Computed values

[r2SCAN meta-GGA] In2Mo3O12 (Pbcn), (100) surface: r2SCAN E_ads(H2, molecular) = -0.17 eV
[r2SCAN meta-GGA] HfZn (Cmcm): modulus of elasticity in shear = 70 GPa, E-modulus = 176 GPa
[RPBE] AlRe2 (I4/mmm), (1 0 5) facet: work function Φ = 4.43 eV
[r2SCAN meta-GGA] Nd2TeS2 (P-3m1), (01-12) surface: surface formation energy = 0.55 J/m²
[r²SCAN+rVV10] As2Ge2Te5 (P-3m1): magnetic moment per atom = 0.00 μB per atom
[r2SCAN meta-GGA] AsCsPd (P2_1/c): modulus of elasticity in shear = 12 GPa, E-modulus = 31 GPa
[r²SCAN+rVV10] GeHfTe3 (Pnma), (1 0 0) facet: surface formation energy = 0.25 J/m²
[r2SCAN meta-GGA] Y12Ag5In (Immm), (103) surface: surface formation energy = 1.14 J/m²
[r2SCAN meta-GGA] LiN2Nb (R-3m): volumetric mass density = 5.10 g/cm³, signed distance to the hull of all other phases (positive above) = 42 meV atom⁻¹, cohesive energy = 5.50 eV atom⁻¹
[r2SCAN meta-GGA] Ti2PSe (P-6m2): average volume per atom = 16.7 Å3/atom
[r2SCAN meta-GGA] Au6Pd12Sn (R-3), (01-12) facet: work function Φ = 5.07 eV
[r²SCAN+rVV10] S2Sc3Si (C2/m): magnetic moment per atom = 0.00 μB per atom